Simulation summary

At the HSE06 at r2SCAN's lattice level, the H_{i}–H_{i} pair in rhombohedral LaAlO3 (charge +2, Ci symmetry, local vibrational mode: the highest of 5, shared by the defect's H and H) shows a harmonic wavenumber of 3492 cm-1.

According to RPBE at r2SCAN's lattice, the B_{Al}–Va_{Al} pair in AlN (charge -3, C1 symmetry, local vibrational mode: the only one, mainly a stretch of N-B) (remark: the structure may be metastable in r2SCAN) has a harmonic wavenumber of 966 cm-1.

At the r2SCAN level, As on Te's site next to Cl on Te's site in zinc-blende CdTe (F-43m) (charge 0, Cs symmetry, further mode above the host's phonon bands: the highest of 3, largest on an As with 4 Cd as neighbours) (remark: the structure may be metastable in r2SCAN) shows a harmonic wavenumber of 226 cm-1.

At the PBEsol level, the band of the rock of CH3 bonded to Si (the lower in wavenumber of 2 such; one mode per cell) at the reacting site after the step N-H* + SiMe3(NMe2) → N-SiMe2(NMe2)* + CH4 on β-Si3N4(0001) with 6.0 NH2/nm² and 6.0 NH/nm² (1.5 nm² surface cell) (remark: such values missed their lab check in r2SCAN+rVV10; the product may have lower forms) shows a harmonic wavenumber of 719 cm-1.

At the r2SCAN level, F on O's site next to interstitial H in MgO (Fm-3m) (charge 0, C3v symmetry, local vibrational mode: the highest of 2, 2-fold degenerate) shows a harmonic wavenumber of 1629 cm-1, a harmonic wavenumber (from the fewer displacements used to compare functionals) of 1631 cm-1 and a harmonic wavenumber (D in place of the defect's H) of 1171 cm-1.

At the r2SCAN level, the Cd_{Ga}–F_{i} pair in GaN (charge -1, C1 but nearly Cs symmetry, local vibrational mode: the 6th highest of 8, in a phonon gap) (remark: its lab check passed, but had no case like this) shows a harmonic wavenumber of 429 cm-1 and a harmonic wavenumber (¹⁵N in place of ¹⁴N at an N 2.27 Å from the defect's F) of 426 cm-1.

According to PBEsol, the band of the C-C stretch of CH3 bonded to C (mixed with the N-C stretch of CH3 bonded to N; the 2nd highest in wavenumber of 3 such; 2 modes per cell) at the reacting site after the step Hf(NEtMe)4 → Hf(NEtMe)3* + NEtMe* on bare buckled-dimer Ge(100)-p(2×2) surface (1.3 nm² surface cell) (remark: another conformer than in r2SCAN+rVV10; the product may have lower forms) has a harmonic wavenumber (intensity-weighted mean) of 1034 cm-1.

According to rev-vdW-DF2, the band of the Ge-H stretch of GeH bonded to three Si (one mode per cell) at the reacting site before the step Br* + H* → HBr(g) (at neighbouring atoms of two dimers in one row (Ge-Br and Ge-H)) on Si(001)-(2×1) surface terminated with hydrogen except at the reaction site (2.4 nm² surface cell) has a harmonic wavenumber of 2000 cm-1.

At the PBEsol level, the band of the antisymmetric C-H stretch of CH2 bonded to two C (one mode per cell) at the reacting site after the step O-H* + Ru(EtCp)(dmpd) → O-Ru(EtCp)* + Hdmpd (dmpd = 2,4-dimethylpentadienyl) on hydroxylated monoclinic HfO2(-111), with 2.3 terminal OH and 2.3 bridging OH per nm² (1.3 nm² cell) (remark: such values missed their lab check in r2SCAN+rVV10; the product may have lower forms) shows a harmonic wavenumber of 2976 cm-1.

At the rev-vdW-DF2 level, the band of the skeletal bend at CH bonded to two C and two Mo (mixed with the bend of CH bonded to two C and two Mo; the higher in wavenumber of 2 such; one mode per cell) at the reacting site before the step C5H5* + H* → CpH (earlier: CpH dissociates at a bond to H) on uncovered (110) face of molybdenum (1.1 nm² surface cell) (remark: such values missed their lab check in r2SCAN+rVV10) shows a harmonic wavenumber of 702 cm-1.

According to r2SCAN+rVV10, the band of the Si-H stretch of SiH bonded to Cl and two Rh (one mode per cell) at the reacting site before the step SiH2Cl* → SiH2* + Cl* (earlier: SiH2Cl2 dissociates at its bond to Cl) on uncovered (111) face of rhodium (1.0 nm² surface cell) (remark: such values missed their lab check in r2SCAN+rVV10) has a harmonic wavenumber of 2195 cm-1, an anharmonic wavenumber (Morse estimate) of 2113 cm-1 and a harmonic wavenumber with D in place of H of 1580 cm-1.

At the r2SCAN+rVV10 level, the band of the Si-O stretch of OH bonded to Si (mixed with the bend of OH bonded to Si; the lower in wavenumber of 2 such; one mode per cell) at the reacting site after the step O-HfCl2(OH)* + H2O → O-HfCl(OH)2* + HCl (earlier: HfCl4 binds at O-H and loses Cl as HCl, then H2O replaces the grafted group's Cl with OH, releasing HCl) on alpha-cristobalite SiO2 (101) surface carrying 4.9 × 10¹⁴ single silanols/cm² (1.6 nm² surface cell) (remark: such values missed their lab check in r2SCAN+rVV10; the product may have lower forms) shows a harmonic wavenumber of 934 cm-1.

According to PBEsol, the band of the O-H stretch of OH bonded to two Zr (one mode per cell) at the reacting site after the step O-H* + MoO2Cl2 → O-MoO2Cl* + HCl on hydroxylated (001) surface of monoclinic ZrO2 with 7.5 bridging OH groups per nm² (1.1 nm² surface cell) (remark: such values missed their lab check in r2SCAN+rVV10; the product may have lower forms) has a harmonic wavenumber of 3728 cm-1.

According to RPBE at r2SCAN's lattice, the Ga_{As}–N_{As} pair in GaAs (charge -1, Cs symmetry, local vibrational mode: the highest of 3) (remark: the cell may be too small) has a harmonic wavenumber (64-site cell, one k-point) of 484 cm-1.

According to PBEsol, the band of the Mo-O stretch of O bonded to Mo (one mode per cell) at the reacting site after the step MoO2Cl2 → MoOCl2* + O* on bare Pt(111) (1.1 nm² cell) (remark: such values missed their lab check in r2SCAN+rVV10; the product may have lower forms) has a harmonic wavenumber of 995 cm-1.

At the r2SCAN+rVV10 level, a gain peak (mostly the rock of CH3 bonded to N; the lower in wavenumber of 2 such) in the infrared difference spectrum (after less before, reacting groups only, field normal to the surface, 20 cm-1 line width) of the step Hf(NMe2)4 → Hf(NMe2)3* + NMe2* on bare Ir(111) (1.0 nm² cell) (remark: such values missed their lab check in r2SCAN+rVV10; the product may have lower forms) shows a harmonic wavenumber of 1075 cm-1.